{"compound": "MgRhCuCdSb2", "space_group": "Cc", "method": "r2SCAN+rVV10", "volume [Å³ per atom]": 20.1}
{"compound": "KBiS2", "space_group": "R-3m", "method": "r2SCAN+rVV10", "bulk modulus [GPa]": 45}
{"compound": "MgRe2N4", "space_group": "P-3m1", "method": "r2SCAN", "net magnetic moment [μB per atom]": 0.00}
{"compound": "CsYAl4CTe6", "space_group": "F-43m", "method": "r2SCAN+rVV10", "net magnetic moment [μB per atom]": 0.00}
{"compound": "Sr2InRuO6", "space_group": "P2_1/c", "method": "r2SCAN", "volume [Å³ per atom]": 13.0}
{"compound": "LuZn3As3", "space_group": "P-3m1", "system": "(0001) facet", "method": "r2SCAN", "work function [eV]": 4.68}
{"compound": "PdGe64", "space_group": "R-3m", "method": "HSE06", "calculated band gap [eV]": 0.43}
{"compound": "Ca7Pb2Ge7F48", "space_group": "R3", "method": "r2SCAN", "depth of the self-trapped hole's level [eV]": 4.53, "hole self-trapping energy [eV]": 2.15}
{"compound": "Ti4W8Au3", "space_group": "I4/mmm", "method": "PBEsol", "density [g/cm³]": 15.76, "energy above competing phases [meV/atom]": 21, "states at Fermi level [per eV per atom]": 0.54}
{"compound": "Mg3B2N4", "space_group": "Ccce", "method": "r2SCAN", "shear modulus [GPa]": 25, "Young's modulus [GPa]": 69}
{"compound": "Ca6FeCr5O24", "space_group": "I-4m2", "method": "r2SCAN+U", "volume [Å³ per atom]": 13.6}
{"compound": "Pd4Pt2Au3Bi", "space_group": "P4mm", "method": "r2SCAN+rVV10", "formation energy [eV per atom]": -0.11}
{"compound": "Ca2GaAl3O8", "space_group": "Pm", "method": "r2SCAN", "bulk modulus [GPa]": 165}
{"compound": "CsHf16Si16Sb8Te8", "space_group": "C2/m", "method": "r2SCAN+rVV10", "formation energy [eV per atom]": -0.70}
{"compound": "Be4ZrN4", "space_group": "P2/c", "method": "r2SCAN", "volume [Å³ per atom]": 8.7}
{"compound": "CaAl3", "space_group": "Cmcm", "system": "(112) facet", "method": "r2SCAN", "work function [eV]": 3.76}